DFT results

crystal; symmetry; system; theory; remark; result; measured
tetragonal zirconium niobium hydride ZrNbH4; P4/mmm; -; the RPA on formation and cohesion (on r²SCAN's orbitals); -; RPA cohesive energy 4.07 eV atom⁻¹; -
monoclinic strontium yttrium telluride SrY2Te4; P2/m; (111) face; r²SCAN+rVV10; -; ionization energy 5.15 eV; -
tetragonal niobium germanide Nb3Ge; P4_2/n; (130) face; DFT-r2SCAN; -; work function 3.92 eV; -
trigonal GaSiO3; P-31m; -; AFQMC on the volume (with the RPA's size correction); -; "V_AFQMC 11.50 Å³/atom; ΔV/V (AFQMC − DFT) 0.2 %; B0 (AFQMC) 158.6 GPa"; -
AlB2; P6/mmm; -; the RPA on formation and cohesion (on r²SCAN's orbitals); -; "RPA cohesive energy 4.85 eV atom⁻¹; compound formation energy from RPA total energies -0.05 eV atom⁻¹"; formation enthalpy -67 kJ/mol (hexagonal)
monoclinic Ba3Si4P6; P2_1/m; -; DFT-r2SCAN; -; total magnetic moment per atom 0.00 μB per atom; -
tetragonal CoMg2H5; -; -; the RPA on a reaction (on r²SCAN's orbitals); -; average H2 desorption energy for complete release (RPA) 0.77 eV per molecule; -
CoZn3; P63/mmc; (21-30) surface; DFT-r2SCAN; -; E_surf 1.23 J/m2; -
orthorhombic sodium phosphide NaP5; Pnma; -; DFT-r2SCAN; -; bulk modulus 41 GPa; -
orthorhombic lanthanum ruthenium carbide La2RuC4; Ibam; (010) face; DFT-r2SCAN; -; work function 1.71 eV; -
rhombohedral CsBO2; R-3c; -; DFT-r2SCAN; -; total magnetic moment per atom 0.00 μB per atom; -
orthorhombic Ti2PdCu2 intermetallic; Immm; -; DFT-r2SCAN; -; "rigidity modulus 52 GPa; Young's modulus 139 GPa"; -
tetragonal thallium gallium telluride TlGaTe2; I4/mcm; -; DFT-r2SCAN; -; "rigidity modulus 14 GPa; Young's modulus 36 GPa"; -
monoclinic LiHC2O2; P2_1/c; -; the RPA on formation and cohesion (on r²SCAN's orbitals); -; "compound formation energy from RPA total energies -1.10 eV atom⁻¹; RPA cohesive energy 4.91 eV atom⁻¹"; -
A15 IrTi3; -; (310) face; DFT-PBEsol; -; work function 3.82 eV; -
Y3Ru; Pnma; -; r²SCAN+DMFT at 600 K with a fixed double counting; -; minimum of the magnetic-ion character at the VBM and at the CBM (DMFT, 0 if gapless or if the gap is set by a wide band) 0.00 %; -
orthorhombic barium aluminum fluoride Ba3AlF9; Pnma; (111) face; DFT-r2SCAN; -; E_surf 0.53 J/m2; -
rhombohedral potassium scandium oxide KScO2; R-3m; (10-17) face; DFT-r2SCAN; -; E_surf 0.75 J/m2; -
orthorhombic Co5Al6 intermetallic; Immm; -; DFT-r2SCAN; the magnetic order is undecided; total magnetic moment per atom 0.00 μB per atom; -
tetragonal Mo2EuGe2N; P4/mmm; -; DFT-r2SCAN; -; "largest local moment 6.67 Bohr magnetons; saturation magnetization 0.76 T; abs(P(EF)) 23 %; energy advantage of parallel spin alignment over the best alternative arrangement 9 meV per magnetic atom"; -
tetragonal iridium germanide Ir3Ge; I4/mcm; (103) face; DFT-r2SCAN; -; work function 4.99 eV; -
VPt8; I4/mmm; (411) surface; DFT-r2SCAN; -; E_surf 1.95 J/m2; -
tetragonal MgPd4Au4 intermetallic; I4/mmm; (411) face; DFT-r2SCAN; -; E_surf 1.36 J/m2; -
ThMoSi2; Cmcm; -; DFT-r2SCAN; -; volume per atom 19.2 Å³/atom; -